HSE06 run on MnHgSSe (space group P3m1) (remark: not the ground state) finished: maximum site-projected spin moment = 4.483 Bohr magnetons